{"formula": "In3Al6BC2", "sg": "C2/m", "xc": "HSE06 hybrid DFT", "remark": "doubtful: the cell and its end members may not have kept one structure", "energy of mixing from InAl2C and InAl2B in the R-3m structure [meV/atom]": 3.758}